DFT results

MoTi2N3 (P-3m1) by SCAN -> volume 9.7 Å³ per atom
tetragonal NbO4Ti (I-4m2, No. 119), uniaxial strain ε = +1.6% along [110] by DFT (r2SCAN) -> volume 12.4 Å³ per atom